Calculations on a P-for-S substitution (P_{S}) in zinc-blende beryllium sulfide [#216] (under the most favorable growth conditions for the defect) with r2SCAN with HSE06 band edges yield a formation energy in the +1 charge state with the Fermi level at the valence band maximum of 1.08 eV, a formation energy in the 0 charge state with the Fermi level at the valence band maximum of 1.34 eV and a formation energy in the -1 charge state with the Fermi level at the valence band maximum of 3.06 eV.
Calculations on a S-on-O antisite (S_{O}) in Nd2 O5 S2 Ti2 [#139] (lattice site 2a (0 0 0), growth environment most favourable for its incorporation) with r2SCAN with HSE06 band edges (remark: further charges may be stable) yield a formation energy (EF = Eg/2) of 1.35 eV.
With hybrid DFT (HSE06), we obtain for C5H5AgN2O2 [P21/c] a calculated monolayer bandgap Eg of 4.87 eV.
With hybrid DFT (HSE06), we obtain for a Be–S defect pair (Be_{Ga}–S_{O}) in beta-gallium oxide a metastable (0/−) level relative to the valence band maximum of 1.95 eV and a metastable (0/−) level's depth below the conduction band minimum of 2.23 eV.
Experimentally, Mo1 O7 Te1 Zn2 (P21) has a density of 4.978 g/cm³ (monoclinic, from X-ray cell). With DFT (r2SCAN), we obtain for Mo1 O7 Te1 Zn2 [#4] an energy above hull (E_hull) of 0.0 meV/atom, a crystal binding energy relative to isolated atoms of 4.49 eV per atom, a ρ of 4.96 g/cc and a DFT+SOC formation energy of -1.689 eV per atom.
With r2SCAN+U, we obtain for a (001) slab of Cr1 F6 Nb1 [#139] (F termination above CrNbF4) an average surface stress (fxx + fyy)/2 (positive in tension) of 1.2 N/m.
With DFT (r2SCAN), we obtain for a (100) slab of L12 Ni3Pd [#221] (2 Ni termination above NiPd) an E_vac − EF of 4.9 eV.
Calculations on O2 Sb1 Tl1 [#15] with r2SCAN+rVV10 yield an enthalpy of formation of -1.2 eV per atom.
Calculations on a (210) slab of B1 Mn1 W1 [#62] (B termination above W) with DFT (r2SCAN) yield an outward relaxation of surface B atoms relative to the slab center of -0.10 Å.
With DFT (r2SCAN), we obtain for a (001) slab of O5 Ru2 [#15] (O termination above O and Ru) an average surface stress (fxx + fyy)/2 (positive in tension) of -0.7 N/m.
Calculations on Al on Zn's site in HgZn2Se3 [Cc] (site 4a at 0.0 0.42 0.0) with hybrid DFT (HSE06) yield a (+/0) level relative to the valence band maximum of 1.44 eV and a (+/0) level's depth below the conduction band minimum of 0.00 eV.
With DFT (r2SCAN), we obtain for a (100) slab of Bi1 Ga2 S4 [#126] (2 S termination above BiGa2, from the bulk band edges) an electron affinity (EA) of 3.9 eV.